r2SCAN+rVV10 run on clean InAs(110), reaction Te (adatom) + As (top layer) → Te (top layer) + As (adatom) (incorporation of an adatom), 1.57 nm² cell (remark: not checked against measurements) finished: incorporation energy (negative if favourable) = 0.11 eV